According to r2SCAN ΔSCF, the complex formed by a Hf-on-Si substitution and a native O interstitial in alpha-quartz SiO₂ (charge 0, atom: O with 1 O at 1.54 Å, 1 Si at 1.69 Å and 1 Hf at 2.14 Å, bonded to the defect's own O) (remark: such values missed their lab check) has an initial-state contribution to the O 1s core-level shift relative to the perfect crystal of 2.42 eV.

According to PBEsol ΔSCF on HSE06 geometries, an O atom (bonded to 2 Si at 1.62 to 1.63 Å with an angle of 139°; 3.3 Å from the defect's centre; 1.6 Å into the amorphous SiO2 from the interface) at a Si dangling bond (backed by three Si, a centre of the Pb family) (charge 0; spin moment 1 μB; 1.3 Å into the Si from the interface) in a stack of SiO₂-covered Si(001) (model #2) (remark: atoms' shifts narrowly missed their lab check; one small model of the interface) has an O 1s ΔBE, initial-state part (with defect minus without, same atom) of -0.01 eV and a contribution of final-state screening to the oxygen 1s XPS shift compared with the same atom without the defect of -0.02 eV.